First-principles data

[r2SCAN] RhIr2Te6 (C2/m): maximum ρλ over the transport axes = 120 ×10⁻¹⁶ Ω m²
[r2SCAN] V10Fe (C2/m, #12): maximum ρλ over the transport axes = 9.78 ×10⁻¹⁶ Ω m², degree of spin polarization of the current = 26 %
[r2SCAN] TiV5 (P-1, #2): maximum ρλ over the transport axes = 10.7 ×10⁻¹⁶ Ω m²
[r2SCAN] Ti3S (I-4, #82): maximum ρλ over the transport axes = 34.5 ×10⁻¹⁶ Ω m²
[r2SCAN] Hf2Nb3Si4 (P21/c, #14): maximum ρλ over the transport axes = 26.2 ×10⁻¹⁶ Ω m²
[r2SCAN] BaAgIn2Sn (I4mm): maximum ρλ over the transport axes = 122 ×10⁻¹⁶ Ω m²
[r2SCAN] Sc2ZrIn3 (P4/mmm, #123): maximum ρλ over the transport axes = 26.2 ×10⁻¹⁶ Ω m²
[r2SCAN] HfPd5In4 (P4/mmm, #123): maximum ρλ over the transport axes = 27.0 ×10⁻¹⁶ Ω m²
[r2SCAN] Tb2Ni3Si5 (Ibam, #72): maximum ρλ over the transport axes = 38.2 ×10⁻¹⁶ Ω m²
[r2SCAN] Ta5Nb6Mo (Cmmm): maximum ρλ over the transport axes = 7.08 ×10⁻¹⁶ Ω m²
[r2SCAN] CrFePd4 (P4/mmm): maximum ρλ over the transport axes = 36.4 ×10⁻¹⁶ Ω m²
[r2SCAN] TiAl3-type VPd3: maximum ρλ over the transport axes = 22.7 ×10⁻¹⁶ Ω m²
[r2SCAN] Sr2MgIr3Sb4 (P-4m2, #115): maximum ρλ over the transport axes = 27.4 ×10⁻¹⁶ Ω m²
[r2SCAN] Cu2Au5In (I4/mmm, #139): maximum ρλ over the transport axes = 11.1 ×10⁻¹⁶ Ω m²
[r2SCAN] Sc4Ni3Al16 (P4/mmm, #123): maximum ρλ over the transport axes = 51.6 ×10⁻¹⁶ Ω m²
[r2SCAN] CaMg2Zn2Sn2 (R-3m, #166): maximum ρλ over the transport axes = 52.7 ×10⁻¹⁶ Ω m²
[r2SCAN] Y5Rh2Pd (I4/mcm, #140): maximum ρλ over the transport axes = 31.3 ×10⁻¹⁶ Ω m², degree of spin polarization of the current = 12 %
[r2SCAN] Ca2Ni4AlSi3 (P-4m2, #115): maximum ρλ over the transport axes = 18.6 ×10⁻¹⁶ Ω m²
[r2SCAN] CaAuInGa (C2/m): maximum ρλ over the transport axes = 28.4 ×10⁻¹⁶ Ω m²
[r2SCAN] Y5Sn (Cmmm, #65): maximum ρλ over the transport axes = 43.4 ×10⁻¹⁶ Ω m²
[r2SCAN] LaCrZr2N4 (Cmcm, #63): maximum ρλ over the transport axes = 111 ×10⁻¹⁶ Ω m²
[r2SCAN] Y3Ni7Ge4 (C2/m, #12): maximum ρλ over the transport axes = 28.6 ×10⁻¹⁶ Ω m²
[r2SCAN] V5Ru6Zn (Cmmm, #65): maximum ρλ over the transport axes = 18.7 ×10⁻¹⁶ Ω m², degree of spin polarization of the current = 15 %
[r2SCAN] Ti2FeGa (P4/mmm, #123): maximum ρλ over the transport axes = 46.7 ×10⁻¹⁶ Ω m²